At the r²SCAN ΔSCF on r²SCAN+rVV10 geometries level, an O atom (bonded to O and Si of the surface) of reacted atomic O (turned into HO2 (with OH from the slab, on Si)) on α-cristobalite SiO₂ (101) with silanol number αOH = 4.9 nm⁻² (single silanols) (adsorbed at an areal density of 0.61/nm²) (remark: not checked against measurements; other products may be lower) shows an initial-state contribution to the oxygen 1s chemical shift from oxygen with 2 bonded hydrogen neighbours in H₂O vapour of 1.81 eV.